Q: What does GGA-PBEsol give for the (110) surface of Co4Pt3Pd2Ni (P4/mmm) (7.5 Å film)?
A: The E_vac − E_F is 5.11 eV.

Q: What does HSEsol+SOC give for Ge3Si8C (Cm)?
A: The DOS near E_F (about ±0.4 eV) is 0.034 states/eV per atom.

Task: estimate the GGA-PBEsol result for a Si atom occupying a Ge lattice site in Mg2YCu2Ge2 (R-3m) (substitution level 1/14).
Answer: DOS near E_F (about ±0.4 eV) 0.205 states/eV per atom

Q: What does DFT-LDA give for a Sb atom occupying a S lattice site in BaLa2S4 (I-42d) (substitution level 1/16) (remark: doubtful)?
A: The net spin magnetisation per cell is 0.048 μB and the largest local spin magnetic moment μ_spin is 0.012 μB.

Q: What does DFT-LDA give for MnNb2S6 (C2/m) (remark: not the ground state)?
A: The magnetization M is 0.33 μ_B/atom.

Q: What does HSE give for a P atom occupying a Bi lattice site in Ca4BiTe2Br (I4/mmm) (substitution level 1/5)?
A: The theoretical largest eigenvalue gap in the neighborhood of the Fermi level is 1.842 eV and the theoretical energy separation between the highest filled and lowest empty states is 1.842 eV.

Task: estimate the GGA-PBEsol result for Sc4Ag2ZnGa (R-3m) (remark: without LO-TO splitting).
Answer: highest-frequency Γ mode without LO–TO splitting 211 cm⁻¹

Q: What does GGA-PBEsol give for CoPt2Cu2(10-11) surface (R-3m) (t_film = 6.9 Å)?
A: The surface energy γ is 2.13 J/m².

Q: What does HISS give for InS (I4/mcm)?
A: The theoretical band gap E_g is 0.88 eV.
Measurements on InS (orthorhombic, Pnnm) find a band gap of 2.07 eV (4.2 K).

Q: What does rVV10 give for an ultrathin sheet of Sn2Ge2S3Se5 (Pm) (layer count 1) (remark: doubtful)?
A: The ionization energy is 6.19 eV.

Task: estimate the HSE06+D3(BJ) result for Hf4ZrSSe9 (P3m1).
Answer: theoretical largest eigenvalue gap in the neighborhood of the Fermi level 1.116 eV and theoretical energy separation between the highest filled and lowest empty states 1.116 eV

Task: estimate the r²SCAN result for La2AgAs(001) surface (Cmcm) (t_film = 8.8 Å).
Answer: DOS near E_F (about ±0.2 eV) 0.689 states/eV per atom